Simulation summary

Task: estimate the r2SCAN-D4//ωB97X-D3(BJ) result for gaseous GaCl2(NEt2) (name: dichloro(diethylamido)gallium) (remark: not checked against measurements).
Answer: ionization energy (adiabatic) 7.85 eV, adiabatic electron affinity (EA_a) 1.30 eV and vertical detachment energy (VDE) of the anion 2.30 eV

Task: estimate the PBE0-D3(BJ)//ωB97X-D3(BJ) result for gaseous IrMeCl (name: chloro(methyl)iridium) (remark: not checked against measurements; a ground state's spin is unsure).
Answer: ionization energy (adiabatic) 8.53 eV, vertical electron affinity 1.63 eV and VDE (rearranged anion) 2.62 eV